Computed values

HgZn4TeSe4 (I-4m2, No. 119)
functional: r2SCAN+rVV10
crystal elongation from the Wulff construction: 1
Wulff shape flatness: 1.33
surface area fraction of the dominant form on the equilibrium crystal shape: 45 %
weighted surface energy of the Wulff shape: 0.43 J m-2
formation energy ΔEf for a 5 nm crystallite: -0.542 eV atom⁻¹
Wadell sphericity of the Wulff polyhedron: 0.90

InGa2AlO6 (Cm, No. 8), neutral V_{O}, O-rich regime
functional: r2SCAN
E_f: 4.2 eV

YRhZn2 (Cmcm, No. 63), (112) slab
functional: r2SCAN
work function: 3.8 eV

PaB12 (Fm-3m, No. 225)
functional: r2SCAN
shear modulus G: 232 GPa
Young's modulus: 530 GPa

Ga4Al2O9 (C2/m, No. 12)
functional: r2SCAN
shear modulus G: 90 GPa
Young's modulus: 233 GPa

Nb2Ir (P42/mnm, No. 136), (210) slab
functional: r2SCAN+rVV10
surface formation energy: 3.1 J m-2

KC4O3N2H4Br (P21/c)
functional: r2SCAN
density: 2.11 g/cm³
signed distance to the hull of all other phases (positive above): 86 meV atom⁻¹
cohesive energy of the solid: 4.77 eV atom⁻¹

Pt4Ag (R-3m, No. 166), (01-12) slab
functional: r2SCAN
surface formation energy: 1.6 J m-2

orthorhombic YFeO3
functional: r2SCAN
E_f: -2.8 eV atom⁻¹

In3Te2 (R-3m, No. 166), (01-12) slab
functional: r2SCAN
work function: 4.3 eV

CaPb2 (I41/amd, No. 141)
functional: r2SCAN+rVV10
mean atomic volume: 29 Å^3/atom

Sr4Nb3O10 (I4/mmm), (001) surface
functional: r2SCAN+rVV10
surface formation energy: 1.0 J m-2

AgIn31Sn16S16 (P2, No. 3)
functional: r2SCAN+rVV10
net spin moment: 0.0 Bohr magnetons per atom

ScTi2N (Cmmm, No. 65), B_{i}
functional: r2SCAN
Eb of one added B atom: -0.33 eV
volume change on inserting one B atom: 8.8 Å³
total magnetic moment of the cell with one extra B atom relative to the pristine cell: 0.00 Bohr magnetons

Mg2HgCd2Se5 (I-4m2, No. 119), (001) slab
functional: r2SCAN+rVV10
remark: may be polar
surface formation energy: 1.4 J m-2

CaBiO3 (P21/c)
functional: HSE06
min[E_CB2(k) − E_CB1(k)] for k near the CBM (HSE06, up to 5 eV): 0.14 eV